{"formula": "Si2C", "sg": "C2221", "xc": "DFT (r2SCAN)", "remark": "doubtful", "ΔE_mix vs. P43212 Si and P43212 C [meV atom⁻¹]": -64.69}